Simulation summary

Compound; Space group; Case; Functional; Result; lab value
Bi₃Ni₂; C2/m; -; r2SCAN; formation energy 0.09 eV per atom; -
Ti6ZnSb; Pm-3; -; r2SCAN; bulk modulus 112 GPa; -
AlAuS₄Zn₂; I4̄2m; -; a fit to the RPA's screening (on r²SCAN's bands); inverse range of the screening 1.28 Å⁻¹; -
Na₂O₈Se₂Sn; R3̄m; -; HSE06; theoretical band gap 3.98 eV; -
HgTeTl₂; R3̄m; -; r²SCAN+rVV10; "density 9.53 g/cm³; energy above competing phases 23 meV/atom; cohesive energy 2.22 eV/atom"; -
WNi2; Immm; -; revTPSS; "density 13.94 g/cm³; states at Fermi level 0.60 per eV per atom"; -
monoclinic germanium arsenide; -; -; r²SCAN+rVV10; "density 5.19 g/cm³; energy above competing phases -12 meV/atom; cohesive energy 3.62 eV/atom"; density = 5.37 g/cm³ (SiAs type, directly measured density)
CsCuS₃Te; P2₁3; -; r²SCAN+rVV10; bulk modulus 16 GPa; -
MgCdSe2; Pna21; -; HSE06; net magnetic moment 0.00 μB per atom; -
Zr4ZnSi; P4/mcc; (100) surface; r2SCAN; work function 3.73 eV; -
FGaO; Pnma; -; HSE06; "theoretical least direct gap 5.01 eV; theoretical band gap with spin-orbit coupling 5.01 eV"; -
Ba₂Ga₅Pt₃; Ibam; -; r2SCAN; net magnetic moment 0.00 μB per atom; -
Hf₈Mg₁₅O₃₂Pt; P1; -; r2SCAN; volume 12.8 Å³ per atom; -
beta-silicon triboride; -; Si-site Ru (Ru_Si); the study of a defect (r²SCAN, against HSE06's band edges); defect's formation energy in mid-gap, under the growth that favours it 2.89 eV; -
La₂Si₅; Cmmm; -; r²SCAN+rVV10; bulk modulus 75 GPa; -
CaGa₂Se₄ (calcium selenogallate); Cccm; -; HSE06; "theoretical least direct gap 2.85 eV; theoretical band gap with spin-orbit coupling 2.66 eV"; -